* rhombohedral Bi2Se3 (R-3m), Cl on Se's site, on the 6c site with 3 Bi neighbours at a mean 2.85 Å: DFT-HSE06 nearest-neighbour distance d$_{NN}$ of Cl (neighbour: Bi), charge +1 2.92 Å, off-centre displacement of the Cl atom at charge +1 0.15 Å